DFT results

nitrogen substituting for oxygen together with added hydrogen near the amorphous HfO$_{2}$/amorphous In$_{2}$O$_{3}$ interface, a-In$_{2}$O$_{3}$ side of interface 1, d = 0.6 Å / r²SCAN (remark: one site in one model; includes a wider rearrangement of the stack; the passivant doesn't stay bonded at the defect; an unsure charge correction; its depth differs with its charge; not checked against measurements) / energy released on binding a free H atom, with the defect in charge state +4 both before and after: 3.18 eV
V_Ga-H complex near the interface of Al$_{2}$O$_{3}$ on GaN(0001), d = 3.4 Å into GaN, interface 1: Ga-polar GaN(0001)/Al$_{2}$O$_{3}$ / HISS (remark: one site in one model; the defect moves or rebonds away from this site; includes a wider rearrangement of the stack; an unsure charge correction; not checked against measurements) / binding energy relative to an isolated H atom (positive if bound) with the Fermi level at the valence band maximum of GaN: 4.75 eV
C on Si's site with added H near the interface of SiO2 on the polar faces of 4H-SiC, 1.4 Å into the 4H-SiC from interface 2, the C face, (000-1), of 4H-SiC against SiO2 / HISS (remark: one site in one model; not checked against measurements) / energy released on binding a free H atom, with the defect in charge state +1 both before and after: 3.48 eV / energy released on binding a free H atom, with the defect in charge state 0 both before and after: 1.90 eV / energy released on binding a free H atom, with the defect in charge state -1 both before and after: 2.51 eV / binding energy relative to an isolated H atom with the Fermi level at midgap of 4H-SiC (positive = bound): 1.90 eV / binding energy relative to an isolated H atom with the Fermi level at the conduction band minimum of 4H-SiC (positive = bound): 2.24 eV
Si dangling bond (backed by three O) with added H near the interface of SiO2 on Si(001) under 1.5% biaxial tension, a-SiO$_{2}$ side of interface 2, d = 3.6 Å / r²SCAN (remark: one site in one model; a lower structure may be missing; the same calculation in HSE06 missed its lab check) / energy released on binding a free H atom, with the defect in charge state 0 both before and after: 4.22 eV / energy required to remove H as a free atom with E$_{F}$ at the top of the Si valence band: 4.22 eV / dissociation energy to release a free H atom with the Fermi level at midgap of Si (positive if bound): 4.22 eV / binding energy referenced to a single H atom in vacuum (n-type limit with E$_{F}$ at the Si CBM, positive for exothermic binding): 4.22 eV
O vacancy with added H near the interface of orthorhombic Hf$_{0.5}$Zr$_{0.5}$O$_{2}$(100) on amorphous SiO$_{2}$, d = 1.8 Å from interface 1, in the o-Hf$_{0.5}$Zr$_{0.5}$O$_{2}$ region / r²SCAN (remark: one site in one model; not checked against measurements) / energy released on binding a free H atom, with the defect in charge state +1 both before and after: 3.70 eV / energy released on binding a free H atom, with the defect in charge state 0 both before and after: 2.85 eV / energy released on binding a free H atom, with the defect in charge state -1 both before and after: 3.62 eV / binding energy (positive if bound) relative to a free H atom (Fermi level at the CBM of orthorhombic Hf0.5Zr0.5O2): 3.40 eV
tungsten substituting for zinc together with added hydrogen near the amorphous Al$_{2}$O$_{3}$/amorphous InGaZn$_{4}$O$_{7}$ interface, a-InGaZn$_{4}$O$_{7}$ side of interface 1, d = 6.9 Å / HSE (remark: one site in one model; not checked against measurements) / energy released on binding a free H atom, with the defect in charge state +4 both before and after: 1.93 eV / H binding energy with E$_{F}$ at the valence band edge of a-InGaZn$_{4}$O$_{7}$ (free-atom reference, positive = bound): 4.38 eV / binding energy of H relative to a free H atom (positive if bound), Fermi level at midgap of amorphous InGaZn$_{4}$O$_{7}$: 3.15 eV / energy required to remove the H atom to a free atom, with the Fermi level at the CBM of amorphous InGaZn$_{4}$O$_{7}$: 1.93 eV